DFT results

Ag3Cu4Al3 (#156), biaxially strained by +1.5% in the (0001) plane
functional: DFT (PBEsol)
remark: doubtful
E(ε) − E(0): 3.286 meV atom⁻¹

CdBiS2Cl (Pnma), -1% biaxial strain in the (100) plane
functional: DFT (PBEsol)
E(ε) − E(0): 1.077 meV atom⁻¹
direction-averaged in-plane stress σip (positive for tension): -0.653 GPa

CoAgZn2 (#123), (001) plane strained biaxially by +1%, remaining dimensions unchanged
functional: PET-MAD-S 1.6 (machine-learned potential)
E(ε) − E(0): 2.120 meV atom⁻¹
direction-averaged in-plane stress σip (positive for tension): 2.470 GPa

Hf2Sn2S7Se (#8), +2% axial strain in the [001] direction
functional: SevenNet-l3i5 (machine-learned potential)
E(ε) − E(0): 1.498 meV atom⁻¹
uniaxial tensile stress (negative in compression): 0.957 GPa

α-NiS, -0.75% axial strain in the [1-100] direction
functional: PET-OMat-S (machine-learned potential)
E(ε) − E(0): 0.150 meV atom⁻¹
uniaxial tensile stress (negative in compression): -0.432 GPa

brownmillerite Ba2In2O5, +1% axial strain in the [100] direction
functional: PET-OMat-S (machine-learned potential)
E(ε) − E(0): 0.429 meV atom⁻¹
uniaxial tensile stress (negative in compression): 0.764 GPa

zinc-blende Si0.5Ge0.5, biaxially strained by -1% in the (001) plane
functional: DFT (LDA)
E(ε) − E(0): 2.070 meV atom⁻¹
direction-averaged in-plane stress σip (positive for tension): -1.623 GPa

In3GaN4 (Pm), +3% shear strain between [001] and [010]
functional: r2SCAN+D4
E(ε) − E(0): 2.579 meV atom⁻¹
shear stress component: 1.909 GPa